DFT results

| crystal | symmetry | functional | result |
|---|---|---|---|
| C13H13Cl2CuN3OS | P-1 | r2SCAN+rVV10 | 2p-projected electron count per C site in the occupied bands 2.7; mean energy of the filled carbon 2p states measured from the valence band edge -5.35 eV; 2p-projected electron count per O site in the occupied bands 4.7; mean energy of the filled oxygen 2p states measured from the valence band edge -4.92 eV; 3p-projected electron count per S site in the occupied bands 4.0; mean energy of the filled sulfur 3p states measured from the valence band edge -2.57 eV |
| monoclinic Tl$_2$U$_2$HfTe$_6$ | C2/m, No. 12 | r2SCAN+rVV10 | average atomic basin volume of thallium from Bader analysis 32.3 Å3; average atomic basin volume of uranium from Bader analysis 24.1 Å3; average atomic basin volume of hafnium from Bader analysis 15.6 Å3; average atomic basin volume of tellurium from Bader analysis 43.8 Å3 |